Computed values

Mo substituting for V in Na3VO4 (I-42m) (under +2.4% of biaxial strain in the (001) plane, 1 in 4) was studied in DFT (r2SCAN), where its total magnetic moment per cell equals 1 μB and its highest spin magnetic moment among all atomic sites equals 0.366 μB.